With PBEsol, we obtain for AlCa4Cu6InSn8 (I-42m, #121) a density of states within about 0.4 eV of the Fermi energy of 0.266 states/eV per atom and an energy of mixing ΔE_mix (reference states: Ca2Cu3AlSn4 and Ca2Cu3InSn4, both in space group P-4m2) of -1.226 meV atom⁻¹.
With HSE06, we obtain for a (10-11)-cut slab of PtRh (slab thickness ca. 9 Å, Miller indices {533} referred to the underlying cubic lattice) a computed band gap Eg of 0.00 eV.
As measured, Ba2CuHgO4 (P4/mmm) has a = 3.86, c = 9.5 Å (Hg-1201). Calculations on Ba2CuHgO4 (P4/mmm, #123) with r2SCAN yield an a of 3.887 Å and a cell length c of 9.658 Å.
Calculations on LaScNi2Sn2 (P-3m1) with optB88-vdW yield a bulk modulus B0 of 89 GPa.
Calculations on Ag2Al2La (P4/nmm, #129) with HSE06 yield a density of states within about 0.2 eV of the Fermi energy of 0.523 states/eV per atom.
Calculations on titanium-site niobium in titanium(IV) selenide (C2/m, #12) (1 in every 12 substituted) with r2SCAN+D3(BJ)-ATM yield a density of states within about 0.4 eV of the Fermi energy of 0.344 states/eV per atom.
With r2SCAN, we obtain for the (11-20) surface plane of GaGeInTe3 (P3m1, #156) (4.2 Å thick layer) (remark: doubtful: it includes the strain energy of another functional's geometry) a surface energy per unit area of 0.08 J m-2.
Calculations on titanium-site lanthanum in delta′-dititanium nitride (1 in every 20 substituted) with r2SCAN yield a cell length c of 8.961 Å, a doped-site bond distance d_avg, averaged over the 3 nearest neighbours of 2.412 Å and a ΔV_atom/V_atom of 4.273 %.
With r2SCAN, we obtain for Au substituting for Pd in BaPdRhGe2 (I-4m2) (1 in 5) a substitutional energy of 1.00 eV.
With PBEsol, we obtain for the (010) surface of Sr3NiAu (C2/m) (8.2 Å film) an electron work function of 2.51 eV.
Calculations on RbSr2BiO5 (Immm) with MACE-MPA-0 (machine-learned potential) yield a mean atomic volume of 17.9 A^3/atom.
With LDA, we obtain for the (110) surface plane of AsRhTi (F-43m, #216) (4.1 Å thick layer) (remark: doubtful: it includes the strain energy of another functional's geometry) a surface energy per unit area of 1.97 J m-2.
With HSE06, we obtain for the (11-20) surface of Ti2GaC (R3m) (6.1 Å film) a density of states within about 0.2 eV of the Fermi energy of 0.597 states/eV per atom.
With HSE06, we obtain for the (11-20) surface of CoAuSn6 (R-3) (12.6 Å film) a computed band gap Eg of 0.00 eV.
With HSE06, we obtain for the (11-20) surface plane of Ga3PdSr2 (P-6m2, #187) (4.3 Å thick layer) an electron work function of 3.14 eV.
Calculations on AlOZr3 (Cmcm, #63) with LDA yield a density of states within about 0.4 eV of the Fermi energy of 0.643 states/eV per atom.